Computed values

r2SCAN+rVV10 predicts that C15 ZrW2 (110) on a monoclinic alumina (100) substrate (remark: this method failed a lab check: work of separation) has a separation work of 1.09 J/m^2.

r2SCAN+rVV10 gives trigonal MgO2H2 (0001) on a cubic gallium nitride (110) substrate, lattice match 3 a separation work of 0.835 J/m^2, a shortest nearest-neighbor distance across the interface of 1.52 Å and an interfacial dipole of -3.10 eV.